DFT results

formula, symmetry, theory, lowest optical-branch frequency at the BZ center (negative for an imaginary mode) [1/cm]
PtPdSi2, Pmc21, MACE-MPA-0 (machine-learned potential), 45.61
Cd3SSeTe, Imm2, DFT-PBE, 36.02
Al4P2AsSb, R3m, DFT-PBE, 51.65
Ta2NbGe6, C222, SevenNet-0 (machine-learned potential), 72.03
Hg5S2Se2Te, Imm2, DFT-PBEsol, 13.39
In2AlPAs2, Imm2, MACE-MPA-0 (machine-learned potential), 61.68
Co3Au, Pm-3m, DFT-PBEsol, 98.92
TiBrCl, P4/nmm, SevenNet-l3i5 (machine-learned potential), -90.27